Simulation summary

## tetragonal ordered Sn₀.₂₅Si₀.₇₅ [P4̄m2]
DFT (PBEsol) results
remark: doubtful: the cell and its end members may not have kept one structure
ΔE_mix vs. I41/amd Sn and I41/amd Si: 208.2 meV atom⁻¹